Calculated properties

* In2B (Pnnm), (001) surface, 9.5 Å film: PBE+D4 (remark: doubtful: it includes the strain energy of another functional's geometry) E_surf 1.00 J/m²
* CsLiTeO4(100) surface (#82), 9.1-Å-thick slab: PBE+D3(BJ) (remark: doubtful: it includes the strain energy of another functional's geometry) E_surf 0.37 J/m²
* B31 rhodium germanide(100) surface, 11.4-Å-thick slab: DFT-PBEsol (remark: doubtful: it includes the strain energy of another functional's geometry) E_surf 2.25 J/m²
* NbAl12(001) surface (#204), 7.6-Å-thick slab: DFT (LDA) (remark: doubtful: it includes the strain energy of another functional's geometry) E_surf 1.27 J/m²
* fluorite-type CoSi2 (Fm-3m), (111) surface, 12.3 Å film: DFT (LDA) (remark: doubtful: it includes the strain energy of another functional's geometry) E_surf 1.77 J/m²
* beryllium oxide(001) surface (#136), 8.1-Å-thick slab: DFT-PBEsol E_surf 1.91 J/m²
* YMn2GeC(100) surface (#63), 3.7-Å-thick slab: PET-OMat-S (machine-learned potential) E_surf 1.67 J/m²
* ordered Mg0.6Zn0.4O(100) surface (#12), 8.6-Å-thick slab: rigid-ion Morse (force field) E_surf 2.77 J/m²